Calculated properties

1. Ba5Sr3Au4 [Cm]: rVV10 (remark: doubtful: it includes the strain energy of another functional's geometry) mixing enthalpy with respect to P-3m1 Ba2Au and P-3m1 Sr2Au 2.711 meV per atom